Simulation summary

hybrid DFT (HSE06) predicts that the (001) YZn3 surface (Pnma) (thickness t = 14.9 Å) has a N(E) within ~0.2 eV of EF of 0.470 states/eV per atom.